DFT results

[r²SCAN] Hf2GeN (#194): electrons per atom (filled shells, Hf 5d) = 2.8, band centre from the Fermi level (filled shells, Hf 5d) = -3.58 eV, electrons per atom (filled shells, Ge 4s) = 1.4, band centre from the Fermi level (filled shells, Ge 4s) = -9.17 eV, electrons per atom (filled shells, Ge 4p) = 2.8, band centre from the Fermi level (filled shells, Ge 4p) = -3.44 eV